DFT results

BaCr10O15 [Cmce, No. 64] by r2SCAN+U → bulk modulus B 174 GPa
La2FeO4 [I4/mmm, No. 139] by r2SCAN meta-GGA → highest magnetic moment on any atom 3.29 μ_B, magnetization 0.00 T, lowest energy among non-FM spin configurations, referenced to FM -138 meV per magnetic atom
TiWS [P4/nmm], no spin by vdW-DF3-opt2 → density ρ 9.30 g/cm3, total density of states (TDOS) at E_F 0.45 per eV per atom
PbNiO3 [R-3, No. 148] by HSE06 hybrid DFT → calculated min. direct gap 1.61 eV, density ρ 8.78 g/cm3, E_hull (compound itself excluded from the hull) 42 meV/atom
BaAgGe [P63/mmc], neutral Ba vacancy, Ba-rich by r2SCAN meta-GGA → defect formation enthalpy ΔH_f 3.84 eV
Ag16Cd7Mn2Sn7Te24S6I2 [Cm, No. 8] by r2SCAN+rVV10 → shear modulus G 12 GPa, E-modulus 32 GPa
LiLu2AgO4 [P-3m1, No. 164] by r2SCAN+rVV10 → electron DOS mass 1.02 mₑ, hole density-of-states effective mass 11.89 mₑ, minimum interband spacing to the next-higher band over near-edge electron states 1.74 eV, minimum directional electron effective mass 0.84 mₑ, largest principal value of the conduction-band effective mass tensor 1.34 mₑ, splitting between the spin-up and spin-down conduction band minima 0.00 eV
MoTeO6 [P21/c], element: O by r2SCAN+U → surface oxygen vacancy formation energy -0.86 eV
La3NTe3 [Cmce, No. 64] by r2SCAN+rVV10 → bulk modulus B 55 GPa
HgCd2F6 [Immm, No. 71], interstitial H atom by the study of a defect in HSE06 (with r2SCAN+rVV10's lattice and size correction) → HSE06 defect formation energy of interstitial hydrogen in the +1 charge state (Fermi level at the VBM, H2 gas reservoir) -2.35 eV
CoNi2B3 [Cmcm], (010) surface by r2SCAN meta-GGA → electron work function 5.17 eV
Hf5NbC6 [C2/m], slab: large by RPBE → H adsorption energy (RPBE) -0.23 eV
Gd3GaO6 [Cmc21], neutral O vacancy, O-rich by r2SCAN meta-GGA → defect formation enthalpy ΔH_f 5.01 eV
BiAlO3 [Pcca], (010) surface by r2SCAN meta-GGA → IP 4.86 eV
(112)-oriented Cu6InGe surface [P4/mmm, No. 123], slab: large by RPBE → H adsorption energy (RPBE) -0.11 eV, S adsorption energy (RPBE) -0.91 eV, ΔE_H* − ΔE_S* (RPBE) 0.80 eV
ZnTe by r2SCAN meta-GGA → magnetization M 0.00 μ_B/atom